First-principles data

Formula, System, Functional, Remark, Result
protolysis reaction WCl6(g) + HN(CH3)2(g) → W(N(CH3)2)Cl5(g) + HCl(g), -, ωB97X-D3(BJ), -, entropy of reaction at 298 K and 1 bar -6.5 J/(mol K)
SiH(CH3)3 on the (110) surface of molybdenum precovered with 7.1 CH3 species per nm², lateral cell area: 1.12 nm², rev-vdW-DF2, this method missed its lab check on clean surfaces; an adsorbed state may be short-lived; it may split as it lands, "change in adsorbate binding energy from the clean surface (positive = weakened, negative = strengthened) 0.08 eV"